Calculated properties

amorphous In-Ga-O with In:Ga = 1:2, In atom (neighbours O at 2.05, 2.05, 2.13, 2.19 and 2.23 Å; nearest metal Ga at 3.11 Å; 4.66 Å from the defect) at an O vacancy (charge +1; the missing O was bonded to 3 Ga; nearest metals Ga at 1.8 Å, Ga at 2.3 Å, Ga at 2.7 Å, Ga at 2.9 Å and Ga at 3.0 Å) by HSE06 on r2SCAN geometries (remark: a learned potential made the glass; it may ionize in a larger cell; this form is never the stable one in HSE06) → local s spin magnetization inside the PAW sphere 0.004 electrons, p contribution to the atom's net spin in its projector augmented-wave (PAW) sphere 0.002 electrons, on-site d spin population (PAW sphere) 0.001 electrons
amorphous Ga-Zn-O with Ga:Zn = 1:1, Zn atom (neighbours O at 1.90, 1.91, 2.05 and 2.07 Å; nearest metal Ga at 2.81 Å; 2.26 Å from the defect) at an O vacancy (charge +1; the missing O was bonded to 1 Ga and 2 Zn; nearest metals Ga at 1.6 Å, Zn at 1.8 Å, Zn at 2.3 Å, Ga at 3.1 Å and Ga at 3.5 Å) by r2SCAN meta-GGA (remark: a learned potential made the glass; this form is never the stable one in HSE06) → local s spin magnetization inside the PAW sphere -0.003 electrons, p contribution to the atom's net spin in its projector augmented-wave (PAW) sphere -0.002 electrons, on-site d spin population (PAW sphere) 0.009 electrons
low-density a-InGaZnO4 model with ρ = 4.75 g·cm⁻³, O atom (neighbours Zn at 1.79 Å (which has 3 O), In at 2.09 Å (5 O), In at 2.26 Å (5 O); 3.45 Å from the defect) at an O vacancy (charge +1; the missing O was bonded to 2 In and 1 Zn; nearest metals In at 2.0 Å, In at 2.5 Å, Zn at 2.7 Å, Ga at 3.3 Å and In at 3.6 Å) by LAK on r2SCAN geometries (remark: a learned potential made the glass; this form is never the stable one in HSE06) → local s spin magnetization inside the PAW sphere 0.006 electrons, p contribution to the atom's net spin in its projector augmented-wave (PAW) sphere 0.089 electrons
amorphous In-Ga-Zn-O (In:Ga:Zn = 3:1:1), O atom (neighbours Zn at 1.97 Å (which has 4 O), In at 2.17 Å (6 O), In at 2.18 Å (6 O), In at 2.25 Å (6 O); 2.49 Å from the defect) with the most spin in its sphere at interstitial H (charge 0; as H on metal; nearest metals Zn at 1.7 Å, In at 1.9 Å, In at 3.4 Å, In at 3.5 Å and Zn at 3.6 Å) by r2SCAN meta-GGA (remark: a learned potential made the glass; the structure isn't a minimum in HSE06; this form is never the stable one in HSE06) → local s spin magnetization inside the PAW sphere 0.005 electrons, p contribution to the atom's net spin in its projector augmented-wave (PAW) sphere 0.198 electrons
amorphous In-Ga-O with In:Ga = 1:5, O atom (neighbours Ga at 1.88 Å (which has 3 O), Ga at 1.89 Å (4 O), In at 2.19 Å (5 O); 2.31 Å from the defect) at an O vacancy holding one H (charge 0; as H on metal; the missing O was bonded to 1 In and 3 Ga; nearest metals Ga at 1.9 Å, Ga at 2.1 Å, In at 2.3 Å, Ga at 2.3 Å and In at 3.5 Å) by HSE06 on r2SCAN geometries (remark: a learned potential made the glass; it may ionize in a larger cell; this form is never the stable one in HSE06) → local s spin magnetization inside the PAW sphere 0.008 electrons, p contribution to the atom's net spin in its projector augmented-wave (PAW) sphere 0.039 electrons
amorphous In-Ga-Zn-O (In:Ga:Zn = 1:2:1), Zn atom (neighbours O at 1.92, 2.02, 2.05 and 2.43 Å; H at 1.70 Å; nearest metal Ga at 3.13 Å; 1.7 Å from the defect) at interstitial H (charge 0; as H on metal; nearest metals Zn at 1.7 Å, Ga at 2.5 Å, Ga at 2.8 Å, Ga at 2.9 Å and In at 2.9 Å) by LAK on r2SCAN geometries (remark: a learned potential made the glass; this form is never the stable one in HSE06) → local s spin magnetization inside the PAW sphere 0.006 electrons, p contribution to the atom's net spin in its projector augmented-wave (PAW) sphere 0.019 electrons, on-site d spin population (PAW sphere) 0.079 electrons
amorphous In-Ga-Zn-O (In:Ga:Zn = 1:3:6), Ga atom (neighbours O at 1.85, 1.87, 1.99 and 2.30 Å; nearest metal Ga at 2.61 Å; 4.3 Å from the defect) at an O vacancy holding one H (charge 0; as H on metal; the missing O was bonded to 1 Ga and 3 Zn; nearest metals Zn at 1.5 Å, Ga at 2.1 Å, Zn at 2.6 Å, Zn at 3.1 Å and Ga at 3.2 Å) by r2SCAN meta-GGA (remark: a learned potential made the glass; this form is never the stable one in HSE06) → local s spin magnetization inside the PAW sphere 0.063 electrons, p contribution to the atom's net spin in its projector augmented-wave (PAW) sphere 0.070 electrons, on-site d spin population (PAW sphere) 0.012 electrons
amorphous In-Ga-O with In:Ga = 1:1, Ga atom (neighbours O at 1.85, 1.86 and 1.87 Å; nearest metal In at 3.02 Å; 1.77 Å from the defect) with the most spin in its sphere at an O vacancy holding one H (charge 0; as H on metal; the missing O was bonded to 3 Ga; nearest metals Ga at 1.8 Å, In at 2.0 Å, Ga at 2.7 Å, Ga at 3.3 Å and Ga at 3.4 Å) by r2SCAN meta-GGA (remark: a learned potential made the glass; this form is never the stable one in HSE06) → local s spin magnetization inside the PAW sphere 0.079 electrons, p contribution to the atom's net spin in its projector augmented-wave (PAW) sphere 0.105 electrons, on-site d spin population (PAW sphere) 0.007 electrons
amorphous In-Ga-Zn-O (In:Ga:Zn = 1:4:1), Ga atom (neighbours O at 1.89, 1.89, 1.92, 2.01 and 2.02 Å; H at 2.14 Å; nearest metal Ga at 2.91 Å; 2.14 Å from the defect) at interstitial H (charge 0; as H on metal; nearest metals Zn at 2.0 Å, Ga at 2.1 Å, Ga at 2.6 Å, Ga at 2.9 Å and Ga at 3.2 Å) by r2SCAN meta-GGA (remark: a learned potential made the glass; this form is never the stable one in HSE06) → local s spin magnetization inside the PAW sphere -0.005 electrons, p contribution to the atom's net spin in its projector augmented-wave (PAW) sphere -0.005 electrons, on-site d spin population (PAW sphere) 0.007 electrons
amorphous In-Ga-Zn-O (In:Ga:Zn = 2:1:1), O atom (neighbours Ga at 1.91 Å (which has 4 O), Zn at 1.99 Å (4 O), Zn at 2.09 Å (4 O), In at 2.24 Å (5 O); 2.89 Å from the defect) at an O vacancy (charge +1; the missing O was bonded to 2 In and 2 Zn; nearest metals Zn at 2.2 Å, In at 2.2 Å, In at 2.3 Å, Zn at 2.5 Å and Zn at 3.5 Å) by HSE06 on r2SCAN geometries (remark: a learned potential made the glass; it may ionize in a larger cell; this form is never the stable one in HSE06) → local s spin magnetization inside the PAW sphere 0.007 electrons, p contribution to the atom's net spin in its projector augmented-wave (PAW) sphere 0.031 electrons
amorphous In-Ga-Zn oxide (In:Ga:Zn = 1:3:2), In atom (neighbours O at 2.06, 2.09, 2.22, 2.36 and 2.42 Å; nearest metal Zn at 2.93 Å; 2.07 Å from the defect) with the most spin in its sphere at an O vacancy (charge +1; the missing O was bonded to 2 In, 1 Ga and 1 Zn; nearest metals In at 2.1 Å, Zn at 2.2 Å, In at 2.4 Å, Ga at 3.0 Å and Zn at 3.1 Å) by LAK on r2SCAN geometries (remark: a learned potential made the glass; this form is never the stable one in HSE06) → local s spin magnetization inside the PAW sphere 0.082 electrons, p contribution to the atom's net spin in its projector augmented-wave (PAW) sphere 0.050 electrons, on-site d spin population (PAW sphere) 0.006 electrons
amorphous Ga2O3, Ga atom (neighbours O at 1.89, 1.90, 1.93, 1.96 and 1.99 Å; nearest metal Ga at 2.94 Å; 4.72 Å from the defect) at an O vacancy (charge +1; the missing O was bonded to 3 Ga; nearest metals Ga at 1.7 Å, Ga at 1.9 Å, Ga at 2.5 Å, Ga at 3.0 Å and Ga at 3.5 Å) by r2SCAN meta-GGA (remark: a learned potential made the glass; this form is never the stable one in HSE06) → local s spin magnetization inside the PAW sphere 0.003 electrons, p contribution to the atom's net spin in its projector augmented-wave (PAW) sphere 0.003 electrons, on-site d spin population (PAW sphere) 0.002 electrons
amorphous In-Ga-Zn oxide (In:Ga:Zn = 4:1:1), O atom (neighbours Ga at 1.91 Å (which has 5 O), Ga at 2.05 Å (4 O), In at 2.10 Å (5 O), In at 2.24 Å (6 O); 2.73 Å from the defect) at an O vacancy holding one H (charge 0; as H on metal; the missing O was bonded to 3 In and 1 Zn; nearest metals In at 1.9 Å, Ga at 1.9 Å, In at 2.5 Å, In at 3.0 Å and Zn at 3.0 Å) by LAK on r2SCAN geometries (remark: a learned potential made the glass; the structure isn't a minimum in HSE06; it may ionize in a larger cell; this form is never the stable one in HSE06) → local s spin magnetization inside the PAW sphere 0.004 electrons, p contribution to the atom's net spin in its projector augmented-wave (PAW) sphere 0.038 electrons
amorphous In-Ga-Zn-O (In:Ga:Zn = 4:2:3), In atom (neighbours O at 2.07, 2.08, 2.11 and 2.21 Å; nearest metal In at 2.99 Å; 2.19 Å from the defect) at an O vacancy holding one H (charge 0; as H on metal; the missing O was bonded to 2 In and 1 Zn; nearest metals In at 1.8 Å, Zn at 2.0 Å, In at 2.2 Å, In at 3.5 Å and Ga at 3.5 Å) by HSE06 on r2SCAN geometries (remark: a learned potential made the glass; it may ionize in a larger cell; this form is never the stable one in HSE06) → local s spin magnetization inside the PAW sphere 0.048 electrons, p contribution to the atom's net spin in its projector augmented-wave (PAW) sphere 0.035 electrons, on-site d spin population (PAW sphere) 0.008 electrons
amorphous In-Ga-Zn oxide (In:Ga:Zn = 2:1:2), H atom (neighbours Zn at 1.66 Å (which has 4 O); nearest O at 2.66 and 2.68 Å) with the most spin in its sphere at interstitial H (charge 0; as H on metal; nearest metals Zn at 1.7 Å, Ga at 3.0 Å, Zn at 3.4 Å, In at 3.4 Å and In at 3.5 Å) by LAK on r2SCAN geometries (remark: a learned potential made the glass; the structure isn't a minimum in HSE06; this form is never the stable one in HSE06) → local s spin magnetization inside the PAW sphere 0.242 electrons
amorphous Ga-Zn-O with Ga:Zn = 5:1, O atom (neighbours Ga at 1.89 Å (which has 5 O), Ga at 1.89 Å (4 O), Ga at 1.92 Å (3 O); 2.62 Å from the defect) at an O vacancy holding one H (charge 0; as H on metal; the missing O was bonded to 3 Ga; nearest metals Ga at 1.3 Å, Ga at 1.7 Å, Ga at 2.8 Å, Ga at 3.3 Å and Ga at 3.5 Å) by LAK on r2SCAN geometries (remark: a learned potential made the glass; this form is never the stable one in HSE06) → local s spin magnetization inside the PAW sphere 0.005 electrons, p contribution to the atom's net spin in its projector augmented-wave (PAW) sphere 0.050 electrons
amorphous In-Ga-Zn-O (In:Ga:Zn = 3:1:2), O atom (neighbours Zn at 2.00 Å (which has 4 O), In at 2.13 Å (5 O), In at 2.14 Å (6 O); H at 2.27 Å; 2.27 Å from the defect) at interstitial H (charge 0; as H on metal; nearest metals Zn at 1.9 Å, In at 2.1 Å, In at 2.4 Å, Zn at 2.8 Å and In at 3.3 Å) by LAK on r2SCAN geometries (remark: a learned potential made the glass; the structure isn't a minimum in HSE06; this form is never the stable one in HSE06) → local s spin magnetization inside the PAW sphere 0.005 electrons, p contribution to the atom's net spin in its projector augmented-wave (PAW) sphere 0.161 electrons
amorphous In-Ga-O with In:Ga = 2:1, In atom (neighbours O at 2.10, 2.15, 2.19, 2.23, 2.25 and 2.27 Å; nearest metal Ga at 2.99 Å; 4.2 Å from the defect) at an O vacancy (charge +1; the missing O was bonded to 4 In; nearest metals In at 2.1 Å, In at 2.1 Å, In at 2.4 Å, In at 2.4 Å and Ga at 3.8 Å) by r2SCAN meta-GGA (remark: a learned potential made the glass; it may ionize in a larger cell) → local s spin magnetization inside the PAW sphere 0.003 electrons, p contribution to the atom's net spin in its projector augmented-wave (PAW) sphere 0.002 electrons, on-site d spin population (PAW sphere) 0.001 electrons
amorphous In-Zn-O with In:Zn = 1:1, O atom (neighbours Zn at 1.99 Å (which has 4 O), Zn at 2.02 Å (4 O), Zn at 2.07 Å (4 O), In at 2.11 Å (5 O); 2.87 Å from the defect) at an O vacancy (charge +1; the missing O was bonded to 4 In; nearest metals In at 1.9 Å, In at 2.2 Å, In at 2.7 Å, In at 2.7 Å and Zn at 3.1 Å) by r2SCAN meta-GGA (remark: a learned potential made the glass; it may ionize in a larger cell; this form is never the stable one in HSE06) → local s spin magnetization inside the PAW sphere 0.007 electrons, p contribution to the atom's net spin in its projector augmented-wave (PAW) sphere 0.054 electrons
amorphous In-Zn-O with In:Zn = 2:1, In atom (neighbours O at 2.02, 2.07, 2.10, 2.29 and 2.37 Å; nearest metal Zn at 2.78 Å; 2.72 Å from the defect) at an O vacancy holding one H (charge 0; as H on metal; the missing O was bonded to 3 In; nearest metals In at 2.0 Å, In at 2.0 Å, In at 2.7 Å, In at 3.4 Å and In at 3.5 Å) by LAK on r2SCAN geometries (remark: a learned potential made the glass; it may ionize in a larger cell; this form is never the stable one in HSE06) → local s spin magnetization inside the PAW sphere -0.003 electrons, p contribution to the atom's net spin in its projector augmented-wave (PAW) sphere 0.000 electrons, on-site d spin population (PAW sphere) 0.005 electrons
amorphous In-Ga-Zn oxide (In:Ga:Zn = 3:2:1), O atom (neighbours Zn at 2.02 Å (which has 4 O), In at 2.20 Å (5 O), In at 2.26 Å (4 O), In at 2.28 Å (6 O); 2.2 Å from the defect) at an O vacancy (charge +1; the missing O was bonded to 3 In and 1 Ga; nearest metals In at 1.6 Å, Ga at 2.0 Å, In at 2.5 Å, In at 2.7 Å and Zn at 3.3 Å) by r2SCAN meta-GGA (remark: a learned potential made the glass; it may ionize in a larger cell; this form is never the stable one in HSE06) → local s spin magnetization inside the PAW sphere 0.009 electrons, p contribution to the atom's net spin in its projector augmented-wave (PAW) sphere 0.015 electrons
amorphous Ga-Zn-O with Ga:Zn = 1:5, O atom (neighbours Ga at 1.79 Å (which has 3 O), Zn at 1.93 Å (4 O), Zn at 2.04 Å (4 O); 2.87 Å from the defect) at an O vacancy (charge +1; the missing O was bonded to 1 Ga and 2 Zn; nearest metals Ga at 1.8 Å, Zn at 1.9 Å, Zn at 2.0 Å, Zn at 3.2 Å and Ga at 3.2 Å) by LAK on r2SCAN geometries (remark: a learned potential made the glass; this form is never the stable one in HSE06) → local s spin magnetization inside the PAW sphere 0.003 electrons, p contribution to the atom's net spin in its projector augmented-wave (PAW) sphere 0.067 electrons
amorphous In-Ga-Zn-O (In:Ga:Zn = 1:1:2), Ga atom (neighbours O at 1.82, 1.82, 1.87 and 1.88 Å; nearest metal Zn at 3.04 Å; 3.81 Å from the defect) at an O vacancy (charge +1; the missing O was bonded to 1 In, 1 Ga and 2 Zn; nearest metals In at 1.6 Å, Zn at 2.3 Å, Zn at 2.5 Å, Ga at 2.7 Å and Zn at 3.5 Å) by HSE06 on r2SCAN geometries (remark: a learned potential made the glass; this form is never the stable one in HSE06) → local s spin magnetization inside the PAW sphere -0.001 electrons, p contribution to the atom's net spin in its projector augmented-wave (PAW) sphere -0.002 electrons, on-site d spin population (PAW sphere) 0.001 electrons